Calculated properties

| formula | symmetry | method | remark | K0 [GPa] | measured |
|---|---|---|---|---|---|
| cubic In₄SbAs₃ | P4̄3m | PET-OMat-S (machine-learned potential) | - | 45 | - |
| tetragonal NiAg₃In₈ | P422 | SevenNet-0 (machine-learned potential) | - | 52 | - |
| monoclinic Ga₃Al₃As₃Bi₂Sb | Cm | PET-OMat-S (machine-learned potential) | - | 49 | - |
| tetragonal CeNi₂GaAs | I4mm | MACE-MPA-0 (machine-learned potential) | - | 98 | - |
| Cu3AgCl4 | P-43m | revPBE | - | 42 | - |
| TaNb2WO8 | Cmm2 | MACE-MPA-0 (machine-learned potential) | doubtful: it relaxed to a cell whose proportions differ from the given one's by over 8% | 171 | - |
| ScInO3 | R-3 | PBEsol | - | 177 | - |
| rhombohedral Cd₂Zn₅O₇ | R3m | MACE-MPA-0+D3(BJ) (machine-learned potential) | - | 118 | - |
| orthorhombic CsRbPt₃S₄ | Fmm2 | PBEsol | - | 24 | - |
| rhombohedral W₂Mo₅ | R3̄m | PET-MAD-S 1.6 (machine-learned potential) | - | 195 | - |
| cubic SrSnO3 | Pm-3m | rigid-ion Morse (force field) | - | 155 | - |
| monoclinic Ta₂Br₅Cl₃ | Cm | PBE+D3(BJ) | - | 16 | - |
| GaN | - | PBEsol | - | 189 | bulk modulus = 193 GPa (hexagonal, isotropic Voigt average from measured single-crystal stiffnesses) |
| orthorhombic CoPt | Pmma | PBEsol | - | 245 | - |
| monoclinic MgSc₃In₃HfO₁₂ | C2 | MACE-MPA-0+D3(BJ) (machine-learned potential) | - | 105 | - |
| orthorhombic TaNb₃P₄ | Pmm2 | PET-OMat-S (machine-learned potential) | - | 190 | - |
| rhombohedral CoPtSi₄ | R3̄m | PBE | - | 161 | - |
| hexagonal Zr₃C₂N | P6₃22 | PBEsol | - | 241 | - |
| tetragonal MoGeSi | I4mm | PBEsol | - | 199 | - |
| tetragonal Al₈As₃PSb₄ | I4̄m2 | PBEsol | - | 63 | - |
| orthorhombic Zn₃PbSn₂As₂P₄ | I2₁2₁2₁ | PET-MAD-S 1.6 (machine-learned potential) | - | 63 | - |
| SrCa3Pb12 | Im-3m | PET-OMAD-S (machine-learned potential) | - | 39 | - |
| orthorhombic TaNbW₆Si₆Ge₂ | Fmm2 | PET-MAD-S 1.6 (machine-learned potential) | - | 194 | - |
| Al2AsSb | Cm | PBE | - | 57 | - |
| CoNiAl5 | Cm | MACE-MPA-0 (machine-learned potential) | - | 114 | - |
| monoclinic Ti₂GeO₆ | C2 | rigid-ion Morse (force field) | - | 55 | - |
| NiPd3Ge2Si2 | Pm | PET-OMat-S (machine-learned potential) | - | 135 | - |
| monoclinic GeSnSi₄N₈ | Pm | PET-OMat-S (machine-learned potential) | - | 169 | - |
| orthorhombic HfTiCSi | Pmn2₁ | SevenNet-0 (machine-learned potential) | doubtful: it relaxed to a cell whose proportions differ from the given one's by over 8% | 146 | - |
| rhombohedral Sn₅Ge₂Si₃ | R3m | GFN1-xTB (tight binding) | - | 46 | - |
| Mo4S3Se2Te3 | P3m1 | PBE+D3(BJ) | - | 57 | - |
| rhombohedral NaLiTa₂O₆ | R3 | PBE | - | 110 | - |